First-principles data

When MgMo5Te8 in #216 is calculated with AM05, the mean atomic volume is 26 Å³ per atom.
We ran r2SCAN on GaAl4BP6 in #8 (+3% uniaxial strain parallel to [010]) and found that its mean atomic volume is 19 Å³ per atom.
We ran PBEsol on Co2AgCu in #51 and found that its mean atomic volume is 12 Å³ per atom.
We ran r2SCAN on NbRh6Ga in P4/mmm and found that its mean atomic volume is 14 Å³ per atom.
We ran PBEsol on Mo2Ir3Co3 in #6 and found that its mean atomic volume is 13 Å³ per atom.
We ran PBEsol on MnCo3Al2 in #123 and found that its mean atomic volume is 11 Å³ per atom.
We ran PBEsol on Fe2Ni in #71 (-1% (010) biaxial strain) and found that its mean atomic volume is 11 Å³ per atom.
When MnAl2Si in P63/mmc is calculated with r2SCAN, the mean atomic volume is 14 Å³ per atom.